Calculated properties

Calculations on Mg on Si's site next to Si on C's site in 4H-SiC (P63mc) (4H polytype, charge -1, spin 1/2, on the quasi-cubic site of C and the quasi-cubic site of Si, about C3v symmetry, nucleus: C with 4 Si at 1.87 to 1.90 Å, 3.26 Å from the atom with the most spin, mean of 3 alike) with r2SCAN on HSE06 geometries (remark: in a test radical the isotropic part was over 25% off the all-electron value) yield a carbon-13 contact hyperfine coupling of 16.2 MHz and a b(¹³C) (where A∥ = a + 2b) of 2.82 MHz.

With r2SCAN on HSE06 geometries, we obtain for O_C-Mg_C in cubic diamond (carbon) (charge +2, spin 1, about C3v symmetry, nucleus: C with 3 C at 1.48 to 1.49 Å and 1 Mg at 1.87 Å, with the most spin, mean of 3 alike) (remark: in a test radical the isotropic part was over 25% off the all-electron value) a carbon-13 contact hyperfine coupling of 36.2 MHz and a b(¹³C) (where A∥ = a + 2b) of 24.0 MHz.